Calculated properties

In4AlP5 [I-4m2] was studied in PBEsol (remark: without LO-TO splitting), where its maximum zone-center phonon frequency (no LO-TO splitting) equals 406 cm-1.

The (100) surface of Co4Pd3 [Immm] (thickness t = 3.9 Å) was studied in PBEsol, where its mean nearest-neighbor separation equals 2.425 Å, its vertical distance between the film's topmost and bottommost nuclei equals 2.709 Å and its smallest interatomic separation equals 2.243 Å.

Within SCAN, the (110) surface of sodium gallate [I-42d] (thickness t = 3.7 Å) is found to have an IP of 5.63 eV.

La8Bi2As3PTe2 [C2/m] was studied in r²SCAN, where its electronic density of states near the Fermi level (within about 0.4 eV) equals 0.332 states/eV per atom and its ΔE_mix vs. P2/m La4BiAs2Te and P2/m La4BiP2Te equals 0.425 meV per atom.

Within rVV10, a two-dimensional structure of ordered WS1.5Te0.5 [C2/m] (N = 4 layers) is found to have a CBM depth below vacuum of 3.69 eV.

Within AM05, AgMnTiS4 [Imma] is found to have an electronic density of states near the Fermi level (within about 0.4 eV) of 0.504 states/eV per atom and a maximum local spin moment of 3.029 Bohr magnetons.

Within r²SCAN, the (100) surface of MgLaRhSi2 [I-4m2] (6.2 Å film) is found to have a mean nearest-neighbor separation of 2.603 Å, a vertical distance between the film's topmost and bottommost nuclei of 4.620 Å and a smallest interatomic separation of 2.415 Å.

Nb3Mo3SnGe [R3] was studied in HSE06, where its electronic density of states near the Fermi level (within about 0.4 eV) equals 0.325 states/eV per atom.

The (100) surface of InBiS2 [P2_1/m] (thickness t = 12.5 Å) was studied in PBEsol (remark: doubtful), where its WF equals 4.55 eV.

A Ru_Fe center in MnFeIr2Co2Ga2 [P-4m2] (site fraction 1/4) was studied in PBEsol, where its electronic density of states near the Fermi level (within about 0.4 eV) equals 0.555 states/eV per atom, its spin polarization around the Fermi energy equals 17.26 %, its total spin magnetic moment of the cell equals 35.23 Bohr magnetons and its maximum local spin moment equals 3.143 Bohr magnetons.

Ge substituting for Sb (7-fold site) in Ba2SrSn2Sb4 [C2/m] (1 in 16) was studied in PET-OMat-S (machine-learned potential), where its substitution energy E_sub equals 0.29 eV.

Within r²SCAN+D3(BJ), As substituting for Bi in Bi2Ge3O9 [P63/m] (1 in 4) (remark: doubtful) is found to have a lattice parameter c of 9.754 Å.

The (010) surface of PbCd3S4 [Cm] (4.2 Å film) was studied in LDA (remark: doubtful: it includes the strain energy of another functional's geometry), where its surface energy equals 0.38 J/m^2.

A (110) surface slab of TiV2 (approx. thickness 9 Å, Zr instead of the outermost Ti) was studied in PBEsol+DMFT, where its largest lasting magnetic moment of any d shell in the paramagnetic regime equals 0.443 Bohr magnetons, its maximum equal-time d-shell moment equals 1.994 Bohr magnetons and its quasiparticle mass renormalisation equals 1.294.

Within MS-PBEl, Li substituting for Pt (next to 11 Pt and 1 Ti) in TiPt8 [I4/mmm] (6.25% Li) is found to have an electronic density of states near the Fermi level (within about 0.4 eV) of 0.723 states/eV per atom.

Within LDA, CuIn [I4/m] is found to have an electronic density of states near the Fermi level (within about 0.4 eV) of 0.365 states/eV per atom.